DFT results

Crystal	Symmetry	System	Method	Computed E_gap [eV]	measured
CrAgNaO4	#82	-	GGA-PBEsol	1.40	-
AuZnTa6	#123	-	r²SCAN	0.00	-
CrTiZr2S8	#164	-	HSE	0.00	-
Ca2Si3O8	C2/m	+0.5% biaxial strain in the (001) plane	B3PW91	6.58	-
PtCoAs	#216	-	HSEsol	0.00	-
CdSnS	P21/m	-	HSE	0.00	-
Sn5MgS6	#12	-	optPBE-vdW	0.42	-
PtS	#216	-	M06-SX	0.00	PtS (P42/mmc): optical gap 0.8 eV (300 K, direct)
V5C4N	#166	-	HSE	0.00	-
Ca4Mg2As2BiSb	#8	+0.5% [001] uniaxial strain	PBE0	2.26	-
Al3CuCo4	#166	-	BLYP	0.00	-
Rb2K2ZnP2	R-3m	+3.6% uniaxial strain along [1-100]	LDA	0.57	-
Cs2AsGeH	#11	-	vdW-DF-cx	0.35	-
C4H6N2O4	#2	at 2 GPa	HSE06+D3(BJ)	4.55	-
TlKO	#12	-1.2% [010] uniaxial strain	DD-PBE0	2.16	-
Eu	#194	-	HSE	0.00	Eu (phase not stated): band gap 0 eV (metallic, no gap)